DFT results

Formula  Space group  Method  AMSET-calculated hole mobility μh at 300 K [cm²/(V s)]  AMSET power factor S²σ at optimal hole doping at 300 K [μW/(cm K²)]  Seebeck coefficient calculated with AMSET at 300 K and a hole concentration of 10¹⁹ cm⁻³ [μV K⁻¹]  ZT_max (p-type, T = 300 K, κph assumed)  AMSET hole mobility along the second-best axis at 300 K [cm²/(V s)]  Polar optical phonon scattering rate of holes in the pure crystal at 300 K [per ps]
monoclinic HgSe3Zn2  Cc  AMSET (r2SCAN's bands fitted to HSE06's, with spin-orbit coupling)  25.8  18.0  303  0.35  23  97.6